rhombohedral CdGaSbS (R3m, no. 160) was studied in r2SCAN meta-GGA, where its formation energy equals -0.50 eV/atom.